Computed values

gaseous AsCl, name: arsenic monochloride / ωB97M-V//ωB97X-D3(BJ) / As 4p weight in the hole orbital created by vertical ionization: 83 % / Cl 3p weight in the hole orbital created by vertical ionization: 16 % / root-mean-square radius of the orbital emptied on vertical ionisation: 1.6 Å
gaseous AsEt3, name: triethylarsine / ωB97M-V//ωB97X-D3(BJ) / As 4p weight in the hole orbital created by vertical ionization: 61 % / C 2p weight in the hole orbital created by vertical ionization: 15 % / As 4s weight in the hole orbital created by vertical ionization: 12 % / H 1s weight in the hole orbital created by vertical ionization: 10 % / root-mean-square radius of the orbital emptied on vertical ionisation: 1.8 Å
gaseous WOCl4(AsH3), name: (arsine)tetrachlorooxotungsten / ωB97M-V//ωB97X-D3(BJ) / As 4p weight in the hole orbital created by vertical ionization: 40 % / Cl 3p weight in the hole orbital created by vertical ionization: 35 % / As 4s weight in the hole orbital created by vertical ionization: 10 % / H 1s weight in the hole orbital created by vertical ionization: 8 % / O 2p weight in the hole orbital created by vertical ionization: 4 % / root-mean-square radius of the orbital emptied on vertical ionisation: 2.3 Å
gaseous AsH2(OEt), name: ethoxyarsine / ωB97M-V//ωB97X-D3(BJ) / As 4p weight in the hole orbital created by vertical ionization: 61 % / As 4s weight in the hole orbital created by vertical ionization: 15 % / H 1s weight in the hole orbital created by vertical ionization: 14 % / C 2p weight in the hole orbital created by vertical ionization: 5 % / root-mean-square radius of the orbital emptied on vertical ionisation: 1.7 Å